Calculated properties

[DFT-PBEsol] ZrMoN2 (11-20) in P-6m2, thickness t = 7.3 Å: work function Φ = 3.8 eV
[DFT-PBEsol] Ge5SiN8 in Pm, neutral N-site vacancy (VN) (site 6 of 8), simulation box of 28 atoms: average displacement of first-nearest-neighbor atoms away from the defect site = -0.101 Å, maximum change in position of a host atom = 0.133 Å
[DFT-PBEsol] HfVO4 in Cmmm: volume = 11 Å^3/atom
[PET-OMat-S (machine-learned potential)] Pd2Pt4Ge3 in Amm2: bulk modulus K = 170 GPa